First-principles data

## In2GaAs2Sb (P-3m1), (10-10) surface, 13.6 Å film
DFT (PBEsol) results
WF: 4.5 eV

## YNbN2 (11-20) (P63/mmc), 7.9 Å thin film
HISS results
remark: doubtful: it includes the strain energy of another functional's geometry
surface energy: 2.5 J/m^2

## Nb2Mo2S3Se5 (Cm), nanosheet, layer count 1
DFT-LDA results
remark: doubtful
IP: 6.0 eV

## AlGaPSb (Pm)
DFT (r2SCAN) results
directionally averaged hole effective mass (harmonic mean): 0.209 m_e
Hill-averaged shear modulus G_H: 40.82 GPa
E_Hill: 102.0 GPa
formation energy referenced to the Pmn21 phases of Ga2PSb and Al2PSb: 3.153 meV per atom
Poisson's ratio (Hill): 0.250
theoretical Vickers hardness (H_v, empirical model): 6.163 GPa

## La6In2N (Fm-3m), C atom occupying a N lattice site, substituted fraction x = 1/4
DFT (r2SCAN) results
lattice parameter a: 10.31 Å
average nearest-neighbor distance at the 6-coordinate dopant site: 2.534 Å
lattice volume change on a per-atom basis: 0.314 %

## CaZnIn4, (110) slab, about 13 Å thick, orientation given in the ordered crystal's axes, with magnesium in place of the outermost calcium
DFT (r2SCAN) results
D(E) averaged from about 0.2 eV below to about 0.2 eV above E_F: 0.329 states/eV per atom

## ordered Cs0.5Na0.5C (Pbcm), neutral H interstitial, 32-atom supercell, elemental reference states
DFT (PBEsol) results
remark: doubtful
formation enthalpy: 1.3 eV

## MgLaNO (Pmc21)
DFT (r2SCAN) results
remark: doubtful
directionally averaged hole effective mass (harmonic mean): 1.152 m_e

## ordered Ge0.0625Si0.9375 (Pmm2), neutral Si self-interstitial, 32-atom cell, Si-rich growth conditions
PET-OMat-S (machine-learned potential) results
formation enthalpy: 3.6 eV

## Mg4PdAg2Sn (R-3m), neutral antisite Sn on the Mg sublattice (14-fold site), periodic cell with 32 atoms
SG4 results
D(E) averaged from about 0.4 eV below to about 0.4 eV above E_F: 0.298 states/eV per atom

## MgGa2Al2 (I4/mmm), (100) surface, 4.1 Å film
PBEsol+D3(BJ) results
remark: doubtful
D(E) averaged from about 0.2 eV below to about 0.2 eV above E_F: 0.420 states/eV per atom

## Fe2Ni12AlGa (I4/mmm)
DFT (r2SCAN) results
D(E) averaged from about 0.4 eV below to about 0.4 eV above E_F: 0.555 states/eV per atom
near-E_F spin polarization: -46.27 %
highest spin moment of any atom: 3.135 μ_B

## TiPt2CuAl2 (110) (P2/m), 3.8 Å thin film
hybrid DFT (HSE06) results
WF: 4.2 eV

## Ni6AgS8 (R-3), neutral S-site vacancy (next to 4 Ni), periodic cell with 30 atoms
DFT (r2SCAN) results
D(E) averaged from about 0.4 eV below to about 0.4 eV above E_F: 0.509 states/eV per atom

## ordered Sr0.5Ca0.5O (I41/amd)
LMBJ results
effective mass of electrons: 0.67 m_e

## ScInAlN3 (P2/m)
DFT (PBEsol) results
theoretical width of the largest electronic gap close to E_F: 1.268 eV
theoretical HOMO-LUMO gap: 1.268 eV

## Pt3Sn2 (001) (Pnma), 8.8 Å thin film
DFT (r2SCAN) results
surface energy: 0.9 J/m^2

## MoAl5 (R-3c), Li atom occupying a Mo lattice site, substituted fraction x = 1/8
hybrid DFT (HSE06) results
ΔE_sub: 2.3 eV

## Cu3SbTe4 (Pmn21)
DFT-LDA results
remark: doubtful: it includes the strain energy of another functional's geometry
E_f: 0.0 eV per atom

## ZrRhAs (010) (Pnma), 3.9 Å thin film
MS-B86bl results
WF: 4.0 eV

## Hf2NbVN4 (Cm), (010) surface, 4.7 Å film
r2SCAN+D3(BJ) results
remark: doubtful: it includes the strain energy of another functional's geometry
surface energy: 3.1 J/m^2

## Cs2KLi3Se3O12 (Imm2)
hybrid DFT (HSE06) results
remark: doubtful: the cell and its end members may not have kept one structure
formation energy referenced to the F-43m phases of CsLiSeO4 and KLiSeO4: 0.278 meV per atom

## CsHg2InSe4 (I222), As substituting for Se, 1 in 16
DFT-LDA results
total magnetic moment per cell: 1 μ_B
highest spin moment of any atom: 0.849 μ_B

## HfGe4SiN8 (R3m), neutral Ge-site vacancy (6-fold site), 28-atom supercell, elemental reference states
DFT (PBEsol) results
formation enthalpy: 6.3 eV